[DFT-PBEsol] CoPd3Se6 (R-3, #148), Fe-for-Pd substitution (8-fold site), 1 in 12: D(E) averaged from about 0.4 eV below to about 0.4 eV above EF = 0.585 states/eV per atom, spin polarisation near the Fermi level = -4.70 %, net μ_spin per cell = 1.915 Bohr magnetons, max. atomic spin moment ms = 1.857 Bohr magnetons
[HISS] Ba3CaIr2O9 (P-3m1, #164), N-for-O substitution (next to 2 Ir), 3.7% N: D(E) averaged from about 0.4 eV below to about 0.4 eV above EF = 0.015 states/eV per atom, net μ_spin per cell = 9 Bohr magnetons, max. atomic spin moment ms = 1.230 Bohr magnetons
[DFT (LDA)] Cu4Zn5 (I4/mmm, #139), Cd-for-Zn substitution (next to 6 Cu and 6 Zn), 1 in 15: D(E) averaged from about 0.4 eV below to about 0.4 eV above EF = 0.234 states/eV per atom
[r2SCAN+D3(BJ)] GaAs(100) surface (P4_2/mnm, #136), 10.4 Å film: specific surface energy = 0.59 J/m^2; vs experimental value: GaAs (zinc-blende, F-43m): surface energy 0.86 J/m² ((110) face)
[rev-vdW-DF2] C15 NbCo2 (Fd-3m, #227), Hf-for-Co substitution, 1 in 16: D(E) averaged from about 0.4 eV below to about 0.4 eV above EF = 1.483 states/eV per atom
[DFT (LDA)] ZnIn5Te8 (C2, #5), neutral interstitial F, 28-atom cell, from the pure elements (remark: doubtful: it includes the strain energy of another functional's geometry): E_f = -4.02 eV
[DFT-HSE06] Zr2BiAs (P6_3/mmc, #194), In-for-Bi substitution, 1 in 8: D(E) averaged from about 0.4 eV below to about 0.4 eV above EF = 0.365 states/eV per atom
[DFT-HSE06] ordered Mg0.4Cd0.6Se0.2Te0.8(11-20) surface (R3m, #160), 9.0 Å film: average nearest-neighbor distance = 2.705 Å, slab thickness d between the centres of the outermost atoms = 7.497 Å, minimum interatomic distance = 2.504 Å
[DFT-HSE06] Ca4BiTe2I (I4/mmm), (100) surface, 12.7 Å film: theoretical minimum direct band gap = 1.922 eV
[DFT-PBEsol] SnSbTe3 (P2_1/m, #11) (remark: doubtful: it includes the strain energy of another functional's geometry): ΔHf = -0.16 eV atom⁻¹
[DFT-r2SCAN] V8N(100) surface (P4_2/mnm, #136), 8.6 Å film: D(E) averaged from about 0.2 eV below to about 0.2 eV above EF = 1.016 states/eV per atom
[DFT-r2SCAN] HfTiMnRh, (110) film, about 9 Å thick, with Re for the outermost Mn (remark: doubtful: a missing or small moment may come from starting with too little spin, or none): D(E) averaged from about 0.2 eV below to about 0.2 eV above EF = 0.676 states/eV per atom
[vdW-DF2] Pb5SSe2Te2 (Immm), (100) surface, 8.8 Å film (remark: doubtful: it includes the strain energy of another functional's geometry): specific surface energy = 0.24 J/m^2
[DFT (LDA)] Sn2PtS6 (C2/m, #12), 2D slab, 2 layers: electron effective mass = 0.69 m_0
[optB88-vdW] Ba2Nb5O9 (P4/mmm, #123): D(E) averaged from about 0.4 eV below to about 0.4 eV above EF = 0.211 states/eV per atom
[GAM] palmierite-type Ba3Nb2O8, Ta-for-Nb substitution, 1 in 4: substitution energy E_sub = -0.27 eV
[MACE-MPA-0 (machine-learned potential)] Hf2Nb4CN5 (P3m1, #156), neutral Nb vacancy (site 4 of 4), 48-atom cell, from the pure elements: E_f = 2.22 eV
[PBEsol+SOC] Gd2Pd2In (P4/mbm), (100) surface, 3.8 Å film: max. atomic spin moment ms = 6.697 Bohr magnetons, maximum absolute site-resolved orbital moment m_orb = 0.241 Bohr magnetons
[HSE12s] Ti2CSn (C2/m, #12): volume = 14.8 Å3/atom
[MS-B86bl] FeRu2Sn3 (Imma, #74): D(E) averaged from about 0.4 eV below to about 0.4 eV above EF = 0.486 states/eV per atom, spin polarisation near the Fermi level = -18.98 %, max. atomic spin moment ms = 2.684 Bohr magnetons
[r2SCAN+D3(BJ)-ATM] Sc3PdGa5 (P31m), neutral Ga interstitial, 27-atom cell: D(E) averaged from about 0.4 eV below to about 0.4 eV above EF = 0.343 states/eV per atom
[rVV10] HfSn2S4Se2 (C2/m, #12), 2D slab, 1 layer: ΔHf = -0.65 eV atom⁻¹
[DFT-r2SCAN] Cs2AgCuBr3Cl3 (Fmm2, #42): excess enthalpy over a mechanical mixture of I4/mmm Cs2AgCuBr6 and I4/mmm Cs2AgCuCl6 = 3.128 meV/atom
[r2SCAN+rVV10] gersdorffite-Pca21 (NiAsS), (010)-oriented surface, 11.2 Å film: electron work function = 5.05 eV